r2SCAN+rVV10 run on isolated Cu adatom on Al(111) with 25% Ti in the top layer (remark: this method missed its lab check on metal adatoms; the added element's arrangement is assumed; one such structure, met by chance) finished: E_ads (free-atom reference) after it has entered or rearranged the surface = -3.205 eV
GGA-PBEsol run on single Ti atom adsorbed on Rh(110) (remark: the same calculation in r2SCAN+rVV10 missed its lab check on metal adatoms; one such structure, met by chance) finished: E_ads (free-atom reference) after it has entered or rearranged the surface = -7.708 eV
RPBE run on a single Co adatom on Co(0001) with a quarter monolayer of Cl (remark: the same calculation in r2SCAN+rVV10 missed its lab check on metal adatoms; the added element's arrangement is assumed; one such structure, met by chance) finished: E_ads (free-atom reference) after it has entered or rearranged the surface = -3.585 eV